[HSE06@PBE] antifluorite Be2C, biaxial ε_∥ = +2.4%, (110) plane: calculated min. direct gap = 4.546 eV
[DFT-PBE] Ti5V2C2N5 (R3m, #160), biaxial ε_∥ = +1.5%, (0001) plane: perpendicular strain ε_⊥ along the (0001) normal = -0.982 %
[GFN1-xTB (tight binding)] 21R-SiC: effective mass of electrons = 0.57 m_e; vs observed: SiC (alpha, wurtzite, P63mc): electron mass = 0.6 m_e (300 K)
[DFT-r2SCAN] NiAl2 (P-3m1, #164), biaxial ε_∥ = +1%, (0001) plane: density of states within about 0.2 eV of the Fermi energy = 0.397 states/eV per atom, elastic strain energy = 2.281 meV per atom, average in-plane normal stress (+ tensile, − compressive) = 2.742 GPa